r²SCAN predicts that MnFeB (space group Ima2) has a total magnetic moment per atom of 1.6 μB/atom.
r2SCAN+rVV10 predicts that TlAu4I5 (space group P-421m) has a formation energy from the elements of -0.1 eV atom⁻¹.